Mo self-diffusion along the Σ13 (510)[001] symmetric tilt grain boundary in bcc Mo by RPBE (remark: the same calculation in r2SCAN missed its lab check) => migration barrier of the Mo vacancy (along [001]) 1.03 eV, migration barrier of the Mo vacancy (along [1-50]) 2.55 eV, migration barrier of the Mo self-interstitial (along [001]) 0.46 eV